First-principles data

(10-14) surface of MgCl2, top Mg atom (originally bonded to 5 Cl) carrying 2 CNCH3, in-plane supercell area: 1.56 nm2; r2SCAN+rVV10 (remark: a state may be metastable); Bader charge of the Mg atom: 1.74 e; total Bader charge of the ligands: 0.00 e; outward displacement of the Mg atom: 0.29 Å; length of the Mg atom's shortest bond to the surface: 2.42 Å; number of the Mg atom's remaining bonds to the surface: 4
ZrSiO4 (I4_1/amd), Mg interstitial defect; DFT-r2SCAN (remark: this charge state isn't settled); Bader charge of the Mg atom (defect charge -1): 1.73 e
GaAs(110) surface without adsorbates, reaction Mg (adatom) + Ga (top layer) → Mg (top layer) + Ga (adatom) (incorporation of an adatom), 1.35 nm² simulation cell; r2SCAN+rVV10; Bader charge of the Mg atom (as an adatom): 1.39 e; Bader charge of the Mg atom (in the top layer): 1.56 e